Simulation summary

Compound; Symmetry; Functional; Bulk elastic modulus [GPa]
YZrN2; No. 123; MACE-MPA-0 (machine-learned potential); 205
Sc2HfCu; No. 123; BEEF-vdW; 79
MgHgZn2Se4; No. 121; DFT-HSE06; 55
Li2SiF6 (lithium silicofluoride); No. 162; PET-MAD-S 1.6 (machine-learned potential); 69